Simulation summary

Q: What does r2SCAN meta-GGA give for K4NaLiB2P4 (Cm) (at 1 GPa)?
A: The atomic volume is 25 Å3/atom.

Task: estimate the DFT-LDA result for ScAgZnAl (F-43m).
Answer: formation energy per atom -0.4 eV per atom

Task: estimate the DFT (PBEsol) result for IrCuNi2Al4 (R-3m).
Answer: C33 344.7 GPa, C44 69.52 GPa, Poisson's ratio from the Hill-averaged bulk and shear moduli 0.299, longitudinal wave speed c_L in a polycrystal 5.993 km/s, polycrystalline shear wave velocity 3.209 km/s and Θ_D (elastic) 460.0 K

Q: What does DFT (PBEsol) give for VPt3 (Pmmn)?
A: The DOS within ~0.2 eV of E_F is 0.888 states/eV per atom.

Task: estimate the PBEsol+SOC result for FeMnO3 (P21/m) (at 12 GPa).
Answer: DOS within ~0.2 eV of E_F 0.383 states/eV per atom, maximum spin magnetic moment on a single atom 3.624 Bohr magnetons and largest absolute orbital contribution to an atom's magnetic moment 0.044 Bohr magnetons

Task: estimate the DFT (PBEsol) result for AuCu3-type GdSn3 (remark: not the ground state; doubtful).
Answer: DOS spin polarization near E_F -29.75 %

Q: What does r2SCAN meta-GGA give for Pb3In2Zn2P4 (P-3m1)?
A: The DOS within ~0.4 eV of E_F is 0.254 states/eV per atom.

Q: What does evGW0@r2SCAN give for Ba2LaTaO6 (R-3) (uniaxial strain ∥ [1-100]: +1.5%, transverse dimensions constant) (remark: doubtful: the cells may differ in a second way, such as a distortion that only some of them made, so their differences needn't come from the stated change)?
A: The calculated E_g is 5.4 eV.

Q: What does r2SCAN meta-GGA give for Sc4AgMg2In (R-3m)?
A: The DOS within ~0.2 eV of E_F is 0.808 states/eV per atom.

Task: estimate the SCAN result for LiBaSbICl5 (P1).
Answer: electron effective mass m* 0.77 m0

Task: estimate the PET-OMat-S (machine-learned potential) result for Sn4S3Te (C2/m).
Answer: Voigt–Reuss–Hill shear modulus 20.28 GPa, polycrystalline Young's modulus (Hill) 53.63 GPa, Poisson's ratio from the Hill-averaged bulk and shear moduli 0.322, longitudinal wave speed c_L in a polycrystal 3.780 km/s, polycrystalline shear wave velocity 1.936 km/s and Θ_D (elastic) 215.8 K

Q: What does r2SCAN+D3(BJ) give for C2Br3N (P21/c) (at 1.5 GPa)?
A: The electron effective mass m* is 2.07 m0.